Computed values

ZrTiNi2Ge2 (space group Pmn21)
functional: DFT (PBEsol)
ΔEf: -0.79 eV per atom

CaPd5AlGa (space group Cmcm)
functional: PET-OMat-S (machine-learned potential)
volume per atom: 16.2 Å³ per atom

Li2RbBrCl2 (space group Immm, #71), uniaxial strain ∥ [010]: -0.8%
functional: r2SCAN+rVV10
remark: doubtful
hole conductivity effective mass (directional harmonic mean): 1.464 mₑ

VNbHf2O8F2 (space group Cm, #8)
functional: DFT (PBEsol)
remark: doubtful
hole conductivity effective mass (directional harmonic mean): 3.957 mₑ

Ni7Rh (space group Fm-3m, #225)
functional: WC
magnetization M: 0.65 μB/atom

CdAg2STe (space group P3m1, #156)
functional: BEEF-vdW
ΔEf: -0.18 eV per atom

Nb3TaAs4 (space group Cm, #8)
functional: revTPSS
remark: doubtful: it includes the strain energy of another functional's geometry
ΔEf: -0.73 eV per atom

CuNa2SbS4 (space group Amm2, #38), ε_biax = +3% in the (001) plane
functional: MACE-MPA-0 (machine-learned potential)
remark: doubtful: it relaxed to a cell whose proportions differ from the given one's by over 8%
strain energy per atom: 4.326 meV per atom
avg. in-plane stress (+ = tension): 0.949 GPa

HfGe2SiO8 (space group Cmmm)
functional: DFT (PBEsol)
ΔEf: -2.38 eV per atom

TaNb2SiGe5 (space group C2, #5), ε_biax = -1.2% in the (001) plane
functional: r2SCAN meta-GGA
volume per atom: 15.5 Å³ per atom

B2 InPd, ε_biax = +1.2% in the (110) plane
functional: DFT (PBEsol)
optical reflectivity at a wavelength of 589 nm: 49.71 %
refractive index n (λ = 589 nm): 1.824
extinction coefficient at 589 nm: 2.556
refractive index n (λ = 193 nm): 1.401
extinction coefficient at 193 nm: 2.231

PbSrCl6 (space group R-3m, #166)
functional: DFT (PBEsol)
calculated band gap: 1.01 eV

Bi4AgPd3Sr2 (space group P-4m2, #115)
functional: SevenNet-0 (machine-learned potential)
volume per atom: 27.0 Å³ per atom

Zr4Ti2MoBi (space group Amm2)
functional: r2SCAN meta-GGA
volume per atom: 20.8 Å³ per atom

In3Hg2Au3Se8 (space group P-4, #81)
functional: DFT (PBEsol)
remark: without LO-TO splitting
ω_max(Γ): 203 cm-1

In2ZnPdIr2Hf3 (space group Amm2, #38)
functional: r2SCAN meta-GGA
DOS near EF (about ±0.2 eV): 0.536 states/eV per atom